Calculated properties

gaseous IrH(CH3)Cl3; ωB97M-V//ωB97X-D3(BJ) (remark: a species has a lower, rearranged form); multiplicity of the most stable spin state: 1
gaseous Ru(CH3CH(CH3)O)Cl3; ωB97M-V//ωB97X-D3(BJ); multiplicity of the most stable spin state: 1